[DFT (r2SCAN)] Ti₂(CN₂)₃ [R3̄c, rhombohedral]: average volume per atom = 11.7 A^3/atom
[DFT (r2SCAN)] perovskite SrFeO₃: energy released on O₂ uptake = 0.00 eV per molecule, first-step O₂ uptake by mass = 0.0 %
[the RPA on a second structure type (on r²SCAN's orbitals)] chalcopyrite LiInS₂, type: NaFeO2: random phase approximation (RPA) energy difference, α-NaFeO₂-type minus given structure = 30 meV atom⁻¹, absolute value of the energy difference ΔE with respect to the α-NaFeO₂ structure type in the random-phase approximation = 30 meV atom⁻¹
[diffusion Monte Carlo on cohesion (with LDA's fixed nodes)] B6O [R-3m]: cohesive energy E_coh from diffusion quantum Monte Carlo = 6.30 eV atom⁻¹
[DFT (r2SCAN)] Cr₆C [Cmcm, orthorhombic]: average volume per atom = 10.5 A^3/atom
[DFT (r2SCAN)] ZnVN₂ [Pna2₁, orthorhombic]: volumetric mass density = 5.22 g/cm³, energy relative to competing phases = 102 meV atom⁻¹, energy of cohesion = 4.61 eV atom⁻¹, density of states at the Fermi level = 0.38 per eV per atom
[DFT (r2SCAN)] Ca₃N₂ [R32, rhombohedral]: ε(0) = 15.5
[DFT (r2SCAN)] K4CdAsP [I4mm], (101) surface (remark: perhaps lowered by a distortion): surface energy σ = 0.21 J/m²